{"formula": "amorphous InGaZnO4 of low density (5.53 g/cm³)", "case": "Ga atom (bonded to 4 O; 3.94 Å from the defect) at interstitial H (charge -1; as H on metal; nearest metals In at 1.9 Å, In at 2.0 Å, In at 3.6 Å, In at 3.7 Å and In at 3.7 Å)", "xc": "LAK on r2SCAN geometries", "remark": "such values missed their lab check; a learned potential made the glass; usually not the lowest form at this charge", "C_Q(⁷¹Ga) [MHz]": 14.1}